Computed values

DFT-r2SCAN predicts that an N vacancy with added O near the interface of Al2O3 on GaN(0001) (Al2O3/GaN interface 1, gallium-polar (0001) orientation of the GaN, 1.5 Å into the GaN) (remark: one site in one model; the defect moves or rebonds away from this site; includes a wider rearrangement of the stack; not checked against measurements) has a ΔE_rxn for passivation at E_F = (E_C + E_V)/2 of GaN (molecular O2 reservoir, negative = exothermic) of -4.26 eV and a passivation reaction energy (negative if exothermic) from H2O, releasing H2 (Fermi level at mid-gap of GaN) of -1.78 eV.